First-principles data

With SevenNet-0 (machine-learned potential), we obtain for MnNi3Ga2 (P-3m1) (under biaxial strain of -1.5% in the (0001) plane) a minimum optical phonon frequency ω_min at the Γ point (imaginary modes negative) of 81.51 cm-1. With SevenNet-l3i5 (machine-learned potential), we obtain for MoTiAl2 (P4/mmm) a minimum optical phonon frequency ω_min at the Γ point (imaginary modes negative) of 155.8 cm-1. With DFT-PBEsol, we obtain for ordered In0.4Al0.6As (Imm2) a minimum optical phonon frequency ω_min at the Γ point (imaginary modes negative) of 48.46 cm-1. Calculations on SrMnCuP2 (I-4m2) with PET-OMat-S (machine-learned potential) (remark: not the ground state) yield a minimum optical phonon frequency ω_min at the Γ point (imaginary modes negative) of 99.78 cm-1. Calculations on K2NaTaO8 (I-42m) with DFT-PBEsol yield a minimum optical phonon frequency ω_min at the Γ point (imaginary modes negative) of 41.22 cm-1, an ε∞ (isotropic average) of 2.796, a static refractive index n(0) averaged over directions of 1.672 and a linear birefringence (e-ray index minus o-ray index) of 0.004. Calculations on defect stannite ZnGa2Se4 with DFT (r2SCAN) yield a minimum optical phonon frequency ω_min at the Γ point (imaginary modes negative) of 81.87 cm-1, an average lattice thermal conductivity at 300 K of 9.261 W/m-K, a κ_lat ⊥ c at 300 K of 9.845 W/m-K, a c-axis lattice thermal conductivity at 300 K of 8.094 W/m-K and a mean κ_lat of the monoisotopic crystal at T = 300 K of 9.578 W/m-K. With DFT-PBEsol, we obtain for ZrRuRhGa (F-43m) (under +1.12% shear between [110] and [001]) a minimum optical phonon frequency ω_min at the Γ point (imaginary modes negative) of 177.8 cm-1. With hybrid DFT (HSE06), we obtain for YZnCuSi2 (I-4m2) a minimum optical phonon frequency ω_min at the Γ point (imaginary modes negative) of 67.46 cm-1. When unstrained KH (cubic, Fm-3m) is measured, the refractive index is 1.453 (at 589 nm). With DFT-PBEsol, we obtain for CsCl-type KH (under biaxial strain of -1.2% in the (001) plane) a minimum optical phonon frequency ω_min at the Γ point (imaginary modes negative) of 447.3 cm-1, an ε∞ (isotropic average) of 3.260, a static refractive index n(0) averaged over directions of 1.806 and a linear birefringence (e-ray index minus o-ray index) of 0.004. Calculations on ScI3 (R-3) (under biaxial strain of -3% in the (0001) plane) with rVV10 yield a minimum optical phonon frequency ω_min at the Γ point (imaginary modes negative) of 46.39 cm-1. With PET-OMat-S (machine-learned potential), we obtain for RhAlF6 (R-3) a minimum optical phonon frequency ω_min at the Γ point (imaginary modes negative) of 150.6 cm-1. With GFN1-xTB (tight binding), we obtain for tetradymite-type Bi2Se2Te a minimum optical phonon frequency ω_min at the Γ point (imaginary modes negative) of 51.01 cm-1. Calculations on N3SO2F (Cc) (at 1 GPa) with r2SCAN+D3(BJ) yield a minimum optical phonon frequency ω_min at the Γ point (imaginary modes negative) of 55.82 cm-1. Calculations on MgScPt (Cmcm) (under biaxial strain of -1.5% in the (001) plane) with hybrid DFT (HSE06) yield a minimum optical phonon frequency ω_min at the Γ point (imaginary modes negative) of 71.58 cm-1. Calculations on SnCdSe2 (P6_3mc) (same cell size and shape as SnZnSe2) with r2SCAN+rVV10 yield a minimum optical phonon frequency ω_min at the Γ point (imaginary modes negative) of 22.76 cm-1. With DFT-PBEsol, we obtain for Mn3ZnC (Pm-3m) a minimum optical phonon frequency ω_min at the Γ point (imaginary modes negative) of 176.7 cm-1.